## ZnCdGePbAs$_4$ [C2]
LDA results
remark: doubtful: it includes the strain energy of another functional's geometry
Zn$_2$GePbAs$_4$–Cd$_2$GePbAs$_4$ mixing energy (I-42m endmembers as reference): -0.018 meV/atom